Simulation summary

| Crystal | Space group | Method | K_0 [GPa] |
|---|---|---|---|
| Cu3NiAl4 | P4/mmm, #123 | MACE-MPA-0 (machine-learned potential) | 135 |